{"formula": "hexagonal indium(III) phosphide (InP)", "sg": "P63mc", "case": "WZ, [0001] tension, other σij = 0", "xc": "r2SCAN", "[2-1-10] lateral strain at a longitudinal tensile strain of 1% [%]": -0.2, "[2-1-10] lateral strain at a longitudinal tensile strain of 2.5% [%]": -0.5, "[2-1-10] lateral strain at a longitudinal tensile strain of 5% [%]": -1.0, "[2-1-10] lateral strain at a longitudinal tensile strain of 7.5% [%]": -1.3, "[2-1-10] lateral strain at a longitudinal tensile strain of 10% [%]": -1.6, "[2-1-10] lateral strain at a longitudinal tensile strain of 12.5% [%]": -1.8}